Calculated properties

Calculations on Ta$_3$ZrC$_4$ [I4/mmm] with DFT-PBEsol yield an elastic constant C33 of 708.4 GPa, an elastic constant C44 of 179.8 GPa, a Poisson's ratio (Hill average) of 0.220, a longitudinal speed of sound in a polycrystal of 6.976 km/s, a transverse speed of sound in a polycrystal of 4.180 km/s and an elastic Debye temperature of 613.5 K.

With hybrid DFT (HSE06), we obtain for ScCaLiF$_6$ [P3] an elastic constant C33 of 125.4 GPa, an elastic constant C44 of 54.95 GPa, a Poisson's ratio (Hill average) of 0.306, a longitudinal speed of sound in a polycrystal of 6.323 km/s, a transverse speed of sound in a polycrystal of 3.344 km/s and an elastic Debye temperature of 505.1 K.